Ta4Nb3Zn (P4/mmm) by r²SCAN → formation energy 0.00 eV per atom
CsTl₂AsO₄ (Imm2, no. 44) by r²SCAN → formation energy -1.38 eV per atom
NaBa₃PaO₆ (R3̄c, no. 167) by r²SCAN → formation energy -3.13 eV per atom
CoAgZn₆ (P4/mmm, no. 123) by r²SCAN → formation energy 0.00 eV per atom
HfAg (P4/nmm, no. 129) by r²SCAN → formation energy -0.11 eV per atom
Rb₂AsP₂ (Fmmm, no. 69) by r2SCAN+rVV10 → formation energy -0.54 eV per atom
Ac2AgOsO8 (P-1) by r²SCAN → formation energy -2.02 eV per atom
YNi₂Ge (P6₃/mmc, no. 194) by r²SCAN → formation energy -0.60 eV per atom
AcInPuO₆ (P3̄1c, no. 163) by r2SCAN+U → formation energy -2.72 eV per atom
Mn2HfSe6 (C2/m) by r2SCAN+rVV10 → formation energy -0.95 eV per atom
K₂Cr₃O₁₀ (P2₁/c, no. 14) by r²SCAN → formation energy -1.93 eV per atom
FeCrO₂Br₂ (Pmm2, no. 25) by r2SCAN+U+rVV10 → formation energy -1.46 eV per atom
InGeF7 (P21) by r²SCAN → formation energy -2.69 eV per atom
Na₃AlBr₆ (Cmc2₁, no. 36) by r2SCAN+rVV10 → formation energy -1.53 eV per atom
Fr₂NpO₄ (I4/mmm, no. 139) by r2SCAN+U → formation energy -2.59 eV per atom
Pb₂VBr₆ (R3̄, no. 148) by r2SCAN+U+rVV10 → formation energy -1.06 eV per atom
V4SnC2P (P-6m2) by r²SCAN → formation energy -0.59 eV per atom
SrLa₃In₂ (Pmm2, no. 25) by r²SCAN → formation energy -0.49 eV per atom
SrPd₃Ge (Imma, no. 74) by r²SCAN → formation energy -0.64 eV per atom
SrAuZn (P-6m2) by r²SCAN → formation energy -0.62 eV per atom
Ti4Ru5Zn (P4/mmm) by r²SCAN → formation energy -0.69 eV per atom
Mg₂GaSi (P2₁/m, no. 11) by r²SCAN → formation energy -0.12 eV per atom
La₆CBi₃ (P2₁/c, no. 14) by r2SCAN+rVV10 → formation energy -0.80 eV per atom
Zn₂Al₇ (P3̄1m, no. 162) by r²SCAN → formation energy 0.03 eV per atom
Ti₂NbAl₃ (Cmmm, no. 65) by r²SCAN → formation energy -0.43 eV per atom
niobium trisulfide (Cmcm, no. 63) by r2SCAN+rVV10 → formation energy -0.92 eV per atom
KCuTcCl₆ (P3̄1c, no. 163) by r2SCAN+rVV10 → formation energy -1.24 eV per atom
Ba8SrPd4 (C2/m) by r²SCAN → formation energy -0.40 eV per atom
NH₄NbO(C₂O₄)₂·4H₂O (P2₁/m, no. 11) by r2SCAN+rVV10 → formation energy -1.23 eV per atom
Y₂Au (Pnma, no. 62) by r²SCAN → formation energy -0.71 eV per atom
La₄Bi₂PTe (P2/m, no. 10) by r2SCAN+rVV10 → formation energy -1.56 eV per atom
BiMnF₅ (C2/c, no. 15) by r2SCAN+U → formation energy -2.71 eV per atom